Simulation summary

Formula & Space group & Theory & Remark & Mixing enthalpy with respect to C2/m MgPbSSe and C2/m MgPbTeSe [meV per atom] \\
\hline
ordered MgPbTe0.75S0.25Se & P1 & LDA & doubtful: it includes the strain energy of another functional's geometry & 9.521 \\